Q: What does r2SCAN with the RPA's correction give for a neutral Ga vacancy in Sc3GaO [Pm-3m]?
A: The V_Ga formation energy (RPA-corrected) is 3.42 eV.